With r2SCAN+rVV10, we obtain for C₁₂H₁₀O₄PbS₂ (space group C2/c) a calculated E_g of 1.88 eV.